clean Si(001)-2×1, strained by −1.5% in its plane, neutral C atom on Si's site, A_cell = 2.29 nm² by r²SCAN+rVV10 -> Hirshfeld charge of the C atom (in the sixth atomic layer) -0.26 e, Hirshfeld charge of the C atom (in the ninth atomic layer) -0.26 e